Simulation summary

the aqueous cleavage of the Si-O bond of Si(OH)3-OSi(NH2)3 (a cluster model of silicon oxynitride) by water (3 further explicit waters, in pure water, associative path) was studied in ωB97M-V/C-PCM//B3LYP-D4 (remark: this method missed its lab check), where its ΔGRC relative to isolated reactants (T = 25 °C) equals 2.7 kJ/mol, its free energy of intermediate 1 (adduct) at 25 °C with respect to the separated reactants equals 60.7 kJ/mol, its ΔG(TS2, 2 H transfers) vs. separated reactants at 25 °C equals 83.5 kJ/mol, its second-intermediate free energy referenced to the free reactants (adduct, 25 °C) equals 39.2 kJ/mol, its Gibbs free energy of TS3 (Si-O bond cleavage) relative to the separated reactants at 25 °C equals 63.0 kJ/mol and its G_rel of the product complex (25 °C, reference: infinitely separated reactants) equals 18.0 kJ/mol.

An O atom (bonded to 3 In and 1 Zn; 3.91 Å from the defect) at interstitial H (charge +1; as a hydroxyl; nearest metals Zn at 2.4 Å, Zn at 2.5 Å, In at 2.6 Å, Zn at 2.6 Å and Zn at 3.0 Å) in amorphous In-Zn-O with In:Zn = 2:1 was studied in LAK on r2SCAN geometries (remark: such values missed their lab check; a learned potential made the glass), where its nuclear quadrupole coupling constant C_Q of ¹⁷O equals -2.40 MHz.

An O atom (bonded to 2 In, 1 Ga and 1 Zn; 3.72 Å from the defect) at interstitial H (charge +1; as a hydroxyl; nearest metals Zn at 2.4 Å, In at 2.5 Å, Zn at 2.7 Å, In at 2.8 Å and Ga at 2.8 Å) in amorphous mixed oxide of indium, gallium and zinc in the atomic proportions 3:1:2 was studied in r²SCAN (remark: such values missed their lab check; a learned potential made the glass), where its nuclear quadrupole coupling constant C_Q of ¹⁷O equals 4.41 MHz and its asymmetry ηQ of the quadrupole coupling tensor equals 0.72.

Within r2SCAN+rVV10, initially bare CoSi2(111), ending in a Si-Co-Si trilayer, after adsorbing 0.9 I per nm² (1.10 nm² cell) is found to have a broken backbonds per supercell of 0.

the reaction ZrI4* + AlCl3* → AlCl3I* + ZrI3* on Al-terminated D023-ZrAl3(110) was studied in harmonic transition-state theory on rev-vdW-DF2 (remark: this method missed its lab check on barriers), where its common logarithm of the rate constant of the forward reaction in s⁻¹ per site, at 200 °C and unit coverages equals -7.6, its common logarithm of the rate constant of the forward reaction in s⁻¹ per site, at 300 °C and unit coverages equals -4.2, its common logarithm of the rate constant of the forward reaction in s⁻¹ per site, at 400 °C and unit coverages equals -1.7 and its base-10 logarithm of the per-site reverse rate constant in s⁻¹ at 300 °C and unit coverages equals 6.0.

Within harmonic transition-state theory on RPBE//rev-vdW-DF2, the reaction Rh(hfac)(CO)2* → Rh(CO)2* + hfac* on Rh(111) precovered with 10.2 Si per nm² (1.57 nm² cell, hfac: hexafluoroacetylacetonate) (remark: may be too fast, as any rise to the separated fragments isn't counted) is found to have a reactive sticking coefficient at 300 °C (log10) of 0.0.

Within r²SCAN, the Au–Li complex (Au(Si)–Liᵢ) in Si-I (net spin 2 μB at charge 0 and 1 μB at charge -1) (remark: the spin is unsure) is found to have a configuration coordinate displacement ΔQ for the 0/-1 transition of 1.30 amu^½ Å and a ΔR_max between charge states 0 and -1 of 0.08 angstrom.

Within harmonic transition-state theory on RPBE//rev-vdW-DF2, the reaction Ni(acac)2* → Ni(CH3C(O)CHC(CH2)O)(acac)* + H* on Ni/Si-terminated NiSi(111) precovered with 3.9 CH3 per nm² (1.54 nm² cell, acac: acetylacetonate) (remark: any barrier to entering the layer is left out; may be too fast, as any rise to the separated fragments isn't counted) is found to have a log₁₀ of the reaction probability per gas-surface collision at 300 °C, without blocking by the layer of -30.4.

Within r2SCAN+rVV10, the band of the antisymmetric Si-O stretch of O bonded to two Si (one mode per cell) at the reacting site before the step O-SiMe3* + Al2Me6 → O-Al2Me5* + SiMe4 (earlier: SiMe3(NMe2) binds at O-H and loses NMe2 as HNMe2) on α-cristobalite SiO₂(101) surface with 4.9 single silanol groups per nm² (1.6 nm² cell) (remark: such values missed their lab check in r2SCAN+rVV10) is found to have a harmonic frequency of 1084 1/cm and a harmonic vibrational frequency upon H-to-D isotopic substitution of 1085 1/cm.

Within r²SCAN, Al-site Ni at the [001] symmetric tilt Σ5 (310) boundary in the L1₂ intermetallic Al₃Sc (one solute atom per 1.06 nm²) (remark: not checked against measurements) is found to have a ΔW_sep per solute atom (Rice-Wang), solute at the most stable site of either fracture surface, negative for embrittlement of 0.41 eV, a solute-induced change in work of separation, with the solute at its most stable site on either fracture surface of 0.06 J/m² and a solute segregation energy to the free surface of Al₃Sc, substitutional bulk reference, most favourable site on either fracture surface (negative favours segregation) of -0.78 eV.

Within CCSD(T)//ωB97X-D3(BJ), the gas-phase dissociative electron attachment e⁻ + InBr3(NHMe2) → InBr2(NHMe2)⁻ + Br (remark: not checked against measurements) is found to have a thermodynamic threshold (T = 0 K) of 0.79 eV.

Within r²SCAN, fcc Cu Σ11 (332)[1-10] symmetric tilt grain boundary containing Pd solute (one solute atom per 1.20 nm²) (remark: this method missed its lab check) is found to have a segregation energy at the most stable site, relative to a substitutional site in bulk Cu (negative = favorable segregation) of -0.26 eV.

Within ωB97M-V/SMD//B3LYP-D4, breaking of the Si-Si bond in Si(OH)₃-SiH₂PH₂ by HF₂⁻ in water (P-doped silicon modelled as a cluster) (3 further explicit waters, etchant at 1 mol/L, associative path) (remark: this method missed its lab check; in ωB97M-V/SMD it lies below a neighboring minimum, so is no barrier from that side) is found to have a free energy of the H-transfer transition state TS3 relative to the isolated reactants at 25 °C of 29.8 kJ/mol.

The Ti–O complex (Ti(Hf)–Oᵢ) in monoclinic HfO₂ (charge -1, spin 1/2, about C1 symmetry, nucleus: O with 3 Hf at 2.04 to 2.15 Å, 2.53 Å from the atom with the most spin) was studied in PBEsol on HSE06 geometries (remark: this charge is never the stable one), where its ¹⁷O A_iso equals -5.98 MHz, its anisotropic part b of the ¹⁷O hyperfine interaction (A∥ = a_iso + 2b) equals -7.28 MHz, its ¹⁷O quadrupolar coupling constant CQ equals 0.63 MHz and its integrated spin magnetization in the atom's Voronoi volume equals 0.044 electrons.

Within harmonic transition-state theory on RPBE//rev-vdW-DF2, the reaction CH3CH(CH3)OH* → CH3CH(CH3)O* + H* on Mo(110) precovered with 1.7 PhEt per nm² (1.75 nm² cell, PhEt: ethylbenzene) (remark: the search may have missed a lower arrangement of the layer; may be too fast, as any rise to the separated fragments isn't counted; the reactant is unbound in this method, so this means little) is found to have a log10 k_fwd (s⁻¹) at 200 °C of 10.7, a log10 k_fwd (s⁻¹) at 300 °C of 11.1 and a log10 k_fwd (s⁻¹) at 400 °C of 11.4.

Within r2SCAN+rVV10, the band of the antisymmetric Al-N stretch of N bonded to three Al and Si (mixed with the skeletal bend at Al bonded to four N; the higher in wavenumber of 2 such; 2 modes per cell) at the reacting site after the step SiMe3(NMe2) → SiMe3* + NMe2* on uncovered AlN(10-10) (0.9 nm² cell) (remark: the product may have lower forms) is found to have an average length of the bonds undergoing the stretching vibration of 1.930 angstrom, a Cartesian IFC between the bonded atoms in the bond direction of 6.6 eV/Å² and a contrib. of named motion to band of 44 %.